Simulation summary

When a phosphorus-on-oxygen substitution in baddeleyite-type hafnia (charge 0, spin 1/2, on the O site with 3 Hf at a mean 2.08 Å, about C1 symmetry, nucleus: O with 4 Hf at 2.14 to 2.31 Å, 2.98 Å from the atom with the most spin) is calculated with HSE (remark: this charge is never the stable one), the principal ¹⁷O hyperfine value (smallest in size) is -10.6 MHz, the principal ¹⁷O hyperfine value (middle in size) is -10.8 MHz, the principal ¹⁷O hyperfine value (largest in size) is -20.9 MHz and the core-polarization part of the isotropic ¹⁷O hyperfine coupling is 2.52 MHz.